First-principles data

crystal & symmetry & method & result \\
\hline
tetragonal WPtAu & P4/nmm, tetragonal & r2SCAN & interband ε2 (0.5 eV) 45; interband ε2 (0.75 eV) 51; interband ε2 (1 eV) 41; interband ε2 (1.25 eV) 47; interband ε2 (1.5 eV) 44; interband ε2 (2 eV) 29 \\
Cs3CeAc2Te6 & C2/m & HSE06 & calculated band gap 2.39 eV \\
SrPt2Al2 & P4/nmm & r2SCAN & nearest neighbours (Pt–Al) 2.52 Å; nearest neighbours (Sr–Pt) 3.31 Å \\
BiSnSe & P3m1 & r2SCAN+rVV10 & electrons per atom (filled shells, Sn 5p) 1.9; electrons per atom (filled shells, Se 4p) 4.5; band centre from the valence band top (filled shells, Se 4p) -3.35 eV \\
Cs2Na3Br5 & C2/m & r2SCAN+rVV10 shifted to the HSE06 gap & onset of direct absorption at 1 per μm 5.37 eV; calculated onset above band gap 0.13 eV; onset of direct absorption at 10 per μm 6.32 eV; direct absorption at 589 nm 0.00 per μm; efficiency of an ideal solar cell 0.5 μm thick by direct absorption 0.0 % \\
La2YbSnO6 & R-3 & r2SCAN shifted to the HSE06 gap & calculated onset above band gap 0.06 eV; onset of direct absorption at 10 per μm 2.00 eV; direct absorption at 589 nm 33 per μm; efficiency of an ideal solar cell 0.5 μm thick by direct absorption 28.6 % \\
hexagonal La₁₆Al₁₃ & P6̄2m, hexagonal & r2SCAN & states at the Fermi level 0.71 per eV per atom \\
orthorhombic MnSc₂NpO₈ & Cmmm, orthorhombic & r2SCAN+U & nearest neighbours (Mn–O) 1.89 Å; nearest neighbours (Np–O) 2.00 Å; nearest neighbours (Sc–O) 2.03 Å \\